With GGA-PBEsol, we obtain for In3GaP4 [P-43m] (remark: without LO-TO splitting) a highest phonon wavenumber at q = 0 (without LO–TO splitting) of 327 1/cm. With MACE-MPA-0+D3(BJ) (machine-learned potential), we obtain for the indium gallium aluminum nitride In₂GaAl₃N₆ [P31m, trigonal] (under uniaxial strain of -1.2% in the [0001] direction) an atomic volume of 12.1 Å^3/atom. Calculations on Ti₂Ni₂GeSi₃ [Pm, monoclinic] (+1% equibiaxial strain in (001)) with LDA yield a DOS near E_F (about ±0.2 eV) of 0.598 states/eV per atom, an energy relative to the unstrained structure of 1.914 meV per atom and an average in-plane normal stress (+ tensile, − compressive) of 2.196 GPa. With AM05+U, we obtain for intermetallic EuBi₃ [P4/mmm, tetragonal] (+1.5% equibiaxial strain in (001)) a DOS near E_F (about ±0.4 eV) of 0.546 states/eV per atom and a maximum site-projected spin moment of 6.767 μB.